Computed values

DFT (r2SCAN) run on indium gallium oxide (amorphous, 1 In per 1 Ga), O atom (bonded to 2 In and 1 Ga; 3.35 Å from the defect) at an O vacancy (charge 0; the missing O was bonded to 1 In and 2 Ga; nearest metals In at 1.5 Å, Ga at 1.8 Å, Ga at 2.5 Å, Ga at 3.0 Å and Ga at 3.6 Å) (remark: such values missed their lab check; a learned potential made the glass) finished: ¹⁷O quadrupole coupling C_Q (eQV_zz/h) = 4.19 MHz, EFG tensor asymmetry = 0.55
DFT (r2SCAN) run on amorphous In-Ga oxide (In:Ga = 1:2), O atom (bonded to 2 In and 1 Ga; 3.08 Å from the defect) at an O vacancy (charge +2; the missing O was bonded to 2 In and 2 Ga; nearest metals Ga at 2.3 Å, In at 2.4 Å, Ga at 2.4 Å, In at 2.4 Å and Ga at 3.3 Å) (remark: such values missed their lab check; a learned potential made the glass) finished: ¹⁷O quadrupole coupling C_Q (eQV_zz/h) = 5.21 MHz, EFG tensor asymmetry = 0.22
HSE06 on r2SCAN geometries run on gallium zinc oxide (amorphous, 1 Ga per 2 Zn), O atom (bonded to 4 Zn; 2.88 Å from the defect) at an O vacancy with one H 3.9 Å away (charge -1; as H on metal; the missing O was bonded to 4 Zn; the metals nearest to the vacant site are Zn at 1.6 Å, Zn at 1.8 Å, Zn at 1.9 Å, Zn at 2.1 Å and Zn at 2.9 Å) (remark: such values missed their lab check; a learned potential made the glass; it may ionize in a larger cell; metals trap two of the electrons, and in HSE06 such forms are almost never as stable as charge +1) finished: ¹⁷O quadrupole coupling C_Q (eQV_zz/h) = 2.10 MHz
LAK on r2SCAN geometries run on indium gallium oxide (amorphous, 2 In per 1 Ga), O atom (bonded to 2 In and 1 Ga; 3.12 Å from the defect) at an O vacancy (charge 0; the missing O was bonded to 3 In and 1 Ga; nearest metals In at 2.0 Å, In at 2.1 Å, In at 2.1 Å, Ga at 2.3 Å and Ga at 4.0 Å) (remark: such values missed their lab check; a learned potential made the glass; it may ionize in a larger cell) finished: ¹⁷O quadrupole coupling C_Q (eQV_zz/h) = 3.95 MHz
HSE06 on r2SCAN geometries run on amorphous In-Ga-Zn oxide (In:Ga:Zn = 1:2:1), O atom (bonded to 2 Ga and 1 Zn; 3.86 Å from the defect) at an O vacancy holding one H (charge -1; as H on metal; the missing O was bonded to 1 In and 2 Zn; nearest metals Zn at 1.7 Å, Zn at 1.9 Å, In at 2.3 Å, Ga at 3.3 Å and Ga at 3.7 Å) (remark: such values missed their lab check; a learned potential made the glass; metals trap two of the electrons, and in HSE06 such forms are almost never as stable as charge +1) finished: ¹⁷O quadrupole coupling C_Q (eQV_zz/h) = 5.78 MHz
DFT (r2SCAN) run on gallium zinc oxide (amorphous, 2 Ga per 1 Zn), O atom (neighbours Ga at 1.86 Å (which has 4 O), Zn at 1.91 Å (4 O), Zn at 1.91 Å (4 O); 2.39 Å from the defect) at an O vacancy holding one H (charge +1; as H on metal; the missing O was bonded to 2 Ga and 2 Zn; nearest metals Zn at 1.9 Å, Ga at 1.9 Å, Zn at 2.4 Å, Ga at 2.4 Å and Zn at 3.4 Å) (remark: such values missed their lab check; a learned potential made the glass) finished: ¹⁷O quadrupole coupling C_Q (eQV_zz/h) = 5.76 MHz, EFG tensor asymmetry = 0.23
DFT (r2SCAN) run on In-Ga-Zn oxide (amorphous, 1:4:1 metal atomic ratio), O atom (bonded to 3 Ga; 3.45 Å from the defect) at interstitial H (charge +1; as a hydroxyl; nearest metals Ga at 2.3 Å, Zn at 2.4 Å, Zn at 2.4 Å, Ga at 2.7 Å and Ga at 3.0 Å) (remark: such values missed their lab check; a learned potential made the glass) finished: ¹⁷O quadrupole coupling C_Q (eQV_zz/h) = 5.57 MHz, EFG tensor asymmetry = 0.22
DFT (r2SCAN) run on In-Ga-Zn oxide (amorphous, 2:1:3 metal atomic ratio), O atom (bonded to 2 In and 2 Zn; 2.96 Å from the defect) at interstitial H (charge +1; as a hydroxyl; nearest metals Zn at 2.4 Å, Zn at 2.4 Å, In at 2.5 Å, In at 2.6 Å and In at 2.7 Å) (remark: such values missed their lab check; a learned potential made the glass) finished: ¹⁷O quadrupole coupling C_Q (eQV_zz/h) = 4.00 MHz, EFG tensor asymmetry = 0.44